According to DFT-PBEsol, a neutral Y vacancy (12-fold site) in trigonal Y₂Ge (space group P31m) (Y-rich case, periodic cell with 27 atoms) has an E_f of 1.61 eV.
According to DFT-PBEsol, a neutral Al vacancy (site 2 of 3) in Sr2Zn3InAl4 (space group P-4m2) (30-atom cell, from the pure elements) has an E_f of 1.59 eV.
At the PET-MAD-S 1.6+D3(BJ) (machine-learned potential) level, a neutral P vacancy in tetragonal Ga₂PBi (space group I4̄2d) (vs. pure elements, 32 atoms/cell) shows an E_f of 3.03 eV.
At the DFT-PBEsol level, neutral O in an interstitial position in rhombohedral Ru₃Te₈ (space group R3̄) (Ru-rich case, periodic cell with 33 atoms) shows an E_f of -0.85 eV.
According to DFT-HSE06, neutral Mg on the Sc site (site 1 of 2) in rhombohedral MgSc₂MoO₆ (space group R3) (vs. pure elements, 40 atoms/cell) (remark: doubtful: it includes the strain energy of another functional's geometry) has an E_f of 2.69 eV.
According to MS-PBEl, a neutral Au interstitial in Mg5AuZn2 (space group Fmmm) (32-atom cell, from the pure elements) (remark: doubtful: it includes the strain energy of another functional's geometry) has an E_f of 0.15 eV.
At the DFT-r2SCAN level, a neutral Zn interstitial in Mg3ZnO4 (space group C2/m) (32-atom cell, from the pure elements) shows an E_f of 5.83 eV.
According to r2SCAN+rVV10, a neutral S vacancy (site 5 of 5) in Mg2Cd3S5 (space group R3m) (30-atom cell, from the pure elements) has an E_f of 4.16 eV.
At the r2SCAN+rVV10 level, neutral Fe on the Co site in tetragonal FeCo₂S₄ (space group I4₁/amd) (vs. pure elements, 28 atoms/cell) shows an E_f of 0.55 eV.
According to optB88-vdW, a neutral Si vacancy (site 3 of 3) in NbSi7C8 (space group P-4m2) (64-atom cell, from the pure elements) (remark: doubtful: it includes the strain energy of another functional's geometry) has an E_f of 4.52 eV.
According to DFT-PBEsol, a neutral Al vacancy (site 2 of 2) in W2Al5 (space group P4/mbm) (42-atom cell, W-rich) (remark: doubtful: a label or description may not fit the structure that was computed) has an E_f of 1.81 eV.
According to PET-MAD-S 1.6 (machine-learned potential), a neutral Mo-on-V antisite in V2MoFe (space group P4/mmm) (32-atom cell, from the pure elements) has an E_f of 0.73 eV.